Computed values

BaGa2Se2Te2 (Cccm)
functional: HISS+SOC
computed widest band gap in the vicinity of the Fermi level: 2.003 eV
computed HOMO-LUMO gap: 2.003 eV

Ba2Nb2O7 (C2/m), Sr at the Ba position (Sr_Ba), on 1 of 6 sublattice sites
functional: HISS+SOC
computed widest band gap in the vicinity of the Fermi level: 6.625 eV
computed HOMO-LUMO gap: 6.625 eV

wadsleyite (Mg2SiO4) (Imma), Sn substituting for Mg (site 2 of 3), 1 in 16
functional: DD-r2SCANH
computed widest band gap in the vicinity of the Fermi level: 5.542 eV
computed HOMO-LUMO gap: 5.542 eV
measured: undoped Mg2SiO4 (forsterite, Pnma): band gap = 8.8 eV (298 K, approximate value)

In2Sn3S7 (P21/m), neutral vacant Sn site (Va_Sn) (site 2 of 3), 48 atoms/cell
functional: HSE06
computed widest band gap in the vicinity of the Fermi level: 0.665 eV
computed HOMO-LUMO gap: 0.665 eV

Fr5HF4 (I4/m)
functional: B1WC
computed widest band gap in the vicinity of the Fermi level: 3.779 eV
computed HOMO-LUMO gap: 3.779 eV

Ca2PbBr6, neutral Ca vacancy in a sheet, 27-atom cell
functional: HSEsol
computed widest band gap in the vicinity of the Fermi level: 3.009 eV
computed HOMO-LUMO gap: 1.231 eV

wakefieldite (yttrium vanadate), Ta at the vanadium position (Ta_V), on 1 of 6 sublattice sites
functional: HSE06
computed widest band gap in the vicinity of the Fermi level: 4.579 eV
computed HOMO-LUMO gap: 4.579 eV
measured: undoped YVO4 (I41/amd): band gap = 3.8 eV

WMo3Se3Te5 (P1), Br substituting for Te (site 2 of 5), 1 in 10
functional: rVV10
remark: doubtful: the cell isn't fully relaxed
computed widest band gap in the vicinity of the Fermi level: 0.458 eV
computed HOMO-LUMO gap: 0.000 eV